First-principles data

Formula & System & Method & Remark & Result \\
\hline
free pair of neutral xenon and tungsten atoms & lowest electronic state found, relative to the separate atoms & scalar-relativistic ωB97M-V & not checked against measurements & interaction energy (0.9 Å apart) 499.1 eV; interaction energy (1 Å apart) 322.0 eV; interaction energy (1.1 Å apart) 211.6 eV \\
free pair of neutral aluminum and nickel atoms & lowest electronic state found, relative to the separate atoms & scalar-relativistic CCSD(T) & not checked against measurements; less sure, as one determinant describes the pair poorly & interaction energy (0.9 Å apart) 87.27 eV \\
an isolated pair of neutral F and Zr atoms & lowest electronic state found, relative to the separate atoms & scalar-relativistic LDA & not checked against measurements & interaction energy (1.6 Å apart) -6.607 eV \\
free pair of neutral xenon and cesium atoms & lowest electronic state found, relative to the separate atoms & scalar-relativistic PBE0 & not checked against measurements & interaction energy (2.4 Å apart) 5.242 eV; interaction energy (2.6 Å apart) 2.902 eV; interaction energy (2.8 Å apart) 1.592 eV; interaction energy (3 Å apart) 0.867 eV; interaction energy (3.25 Å apart) 0.407 eV; interaction energy (3.5 Å apart) 0.195 eV \\